Simulation summary

tetragonal KNbO3 by MACE-MPA-0 (machine-learned potential) → energy relative to the Amm2 phase 1.61 meV/atom
rhombohedral BaTiO3 (R3m) by WC → energy relative to the Amm2 phase -0.29 meV/atom
Fe2OF3 (Cmcm) by CHGNet 0.3.0 (machine-learned potential) (remark: not the ground state) → energy relative to the Amm2 phase 2.46 meV/atom
cubic perovskite CsNbO3 by PBEsol (remark: doubtful: it includes the strain energy of another functional's geometry) → energy relative to the Amm2 phase 88.20 meV/atom